Computed values

Within r²SCAN with half a core hole, an O atom (neighbours Zn at 1.97 Å (which has 4 O), In at 2.07 Å (6 O), In at 2.14 Å (5 O)) in low-density amorphous InGaZnO4 (5.24 g/cm³) (quenched, defect-free, sample ID 3, 1 eV broadening applied, energy calibrant: measured ZnO peak) (remark: such values missed their lab check; a learned potential made the glass) is found to have an oxygen K-edge XAS onset (0.25 Mb cross-section threshold) of 530.94 eV, a center of gravity of the O K-edge absorption from 528 to 548 eV of 538.64 eV, an O K-edge NEXAFS peak position (1st of 3) of 532.6 eV, an energy of the 2nd of 3 peaks in the O K-edge XANES of 537.7 eV and an energy position of peak 3 of 3 in the O K-edge absorption spectrum of 544.5 eV.